{"formula": "AgTaO₃", "sg": "P4/mbm", "xc": "r²SCAN shifted to the HSE06 gap", "long-wavelength refractive index": 2.30, "high-frequency dielectric constant ε∞": 5.27, "index of refraction at 589 nm": 2.39, "optical birefringence (λ → ∞)": 0.009, "birefringence at 589 nm": 0.004, "Abbe number (νd)": 17}
{"formula": "NaMnSeS", "sg": "Pmmn", "xc": "r²SCAN shifted to the HSE06 gap", "long-wavelength refractive index": 2.80, "high-frequency dielectric constant ε∞": 7.84, "index of refraction at 589 nm": 3.63, "optical birefringence (λ → ∞)": 0.718, "birefringence at 589 nm": 1.908, "E_onset (direct absorption, α = 1/μm) [eV]": 1.50}
{"formula": "Rb2NaDyCl6", "sg": "Fm-3m", "xc": "r²SCAN+rVV10 shifted to the HSE06 gap", "remark": "4f levels left out", "long-wavelength refractive index": 1.65, "high-frequency dielectric constant ε∞": 2.72, "index of refraction at 589 nm": 1.67, "Abbe number (νd)": 43, "E_onset (direct absorption, α = 1/μm) [eV]": 6.67, "calculated excess of the optical onset over the energy gap [eV]": 0.17}
{"formula": "K2PdTeSe", "sg": "Imm2", "xc": "r²SCAN+rVV10 shifted to the HSE06 gap", "long-wavelength refractive index": 2.54, "high-frequency dielectric constant ε∞": 6.45, "index of refraction at 589 nm": 3.14, "optical birefringence (λ → ∞)": 0.911, "birefringence at 589 nm": 1.731, "E_onset (direct absorption, α = 1/μm) [eV]": 2.25}
{"formula": "BaYAgO₃", "sg": "P2₁/m", "xc": "r²SCAN shifted to the HSE06 gap", "long-wavelength refractive index": 2.03, "high-frequency dielectric constant ε∞": 4.12, "index of refraction at 589 nm": 2.10, "optical birefringence (λ → ∞)": 0.074, "birefringence at 589 nm": 0.101, "Abbe number (νd)": 18}
{"formula": "VCl₂·2H₂O", "sg": "C2/m", "xc": "r²SCAN+U+rVV10 shifted to the HSE06 gap", "long-wavelength refractive index": 1.68, "high-frequency dielectric constant ε∞": 2.84, "index of refraction at 589 nm": 1.70, "optical birefringence (λ → ∞)": 0.101, "birefringence at 589 nm": 0.108, "Abbe number (νd)": 48}
{"formula": "FrCr(SeO4)2", "sg": "R-3", "xc": "r²SCAN+U shifted to the HSE06 gap", "long-wavelength refractive index": 1.73, "high-frequency dielectric constant ε∞": 2.99, "index of refraction at 589 nm": 1.75, "optical birefringence (λ → ∞)": 0.016, "birefringence at 589 nm": 0.018, "Abbe number (νd)": 43}
{"formula": "Cs₂RbKV₂O₇", "sg": "C2/m", "xc": "r²SCAN shifted to the HSE06 gap", "long-wavelength refractive index": 1.78, "high-frequency dielectric constant ε∞": 3.15, "index of refraction at 589 nm": 1.81, "optical birefringence (λ → ∞)": 0.096, "birefringence at 589 nm": 0.102, "Abbe number (νd)": 31}
{"formula": "Ba2PbAs2O6", "sg": "R-3m", "xc": "r²SCAN shifted to the HSE06 gap", "long-wavelength refractive index": 2.05, "high-frequency dielectric constant ε∞": 4.22, "index of refraction at 589 nm": 2.12, "optical birefringence (λ → ∞)": 0.045, "birefringence at 589 nm": 0.057, "Abbe number (νd)": 22}
{"formula": "Ba₂AlMoO₆", "sg": "I4/mmm", "xc": "r²SCAN+U shifted to the HSE06 gap", "long-wavelength refractive index": 2.24, "high-frequency dielectric constant ε∞": 5.01, "index of refraction at 589 nm": 2.34, "optical birefringence (λ → ∞)": 0.119, "birefringence at 589 nm": 0.133, "E_onset (direct absorption, α = 1/μm) [eV]": 3.11}
{"formula": "C₈H₁₀N₄O₅", "sg": "P1̄", "xc": "r²SCAN+rVV10 shifted to the HSE06 gap", "long-wavelength refractive index": 1.71, "high-frequency dielectric constant ε∞": 2.92, "index of refraction at 589 nm": 1.74, "optical birefringence (λ → ∞)": 0.303, "birefringence at 589 nm": 0.330, "Abbe number (νd)": 29}
{"formula": "Na₄U₃HfN₈", "sg": "R3̄m", "xc": "r²SCAN shifted to the HSE06 gap", "long-wavelength refractive index": 2.45, "high-frequency dielectric constant ε∞": 5.98, "index of refraction at 589 nm": 2.65, "optical birefringence (λ → ∞)": 0.509, "birefringence at 589 nm": 0.703, "E_onset (direct absorption, α = 1/μm) [eV]": 2.54}
{"formula": "Sr₂RhF₇", "sg": "P2₁/c", "xc": "r²SCAN shifted to the HSE06 gap", "long-wavelength refractive index": 1.59, "high-frequency dielectric constant ε∞": 2.51, "index of refraction at 589 nm": 1.60, "optical birefringence (λ → ∞)": 0.024, "birefringence at 589 nm": 0.026, "Abbe number (νd)": 62}
{"formula": "Rb2Te3", "sg": "Immm", "xc": "r²SCAN+rVV10 shifted to the HSE06 gap", "long-wavelength refractive index": 3.10, "high-frequency dielectric constant ε∞": 9.62, "index of refraction at 589 nm": 5.40, "optical birefringence (λ → ∞)": 1.634, "birefringence at 589 nm": 5.604, "E_onset (direct absorption, α = 1/μm) [eV]": 1.88}
{"formula": "SrMg3TiN4", "sg": "Cm", "xc": "r²SCAN shifted to the HSE06 gap", "long-wavelength refractive index": 2.32, "high-frequency dielectric constant ε∞": 5.37, "index of refraction at 589 nm": 2.44, "optical birefringence (λ → ∞)": 0.102, "birefringence at 589 nm": 0.131, "Abbe number (νd)": 13}
{"formula": "FeNbO₄", "sg": "I4̄m2", "xc": "r²SCAN+U shifted to the HSE06 gap", "long-wavelength refractive index": 2.25, "high-frequency dielectric constant ε∞": 5.08, "index of refraction at 589 nm": 2.36, "optical birefringence (λ → ∞)": 0.005, "birefringence at 589 nm": 0.023, "Abbe number (νd)": 16}